optPBE-vdW run on Sc3CP in Cmcm, (110) surface, 13.3 Å film finished: N(E) within ~0.2 eV of EF = 0.910 states/eV per atom
HSE06 run on Ca2PtAu in Amm2, (010) surface, 3.9 Å film (remark: doubtful) finished: N(E) within ~0.2 eV of EF = 0.482 states/eV per atom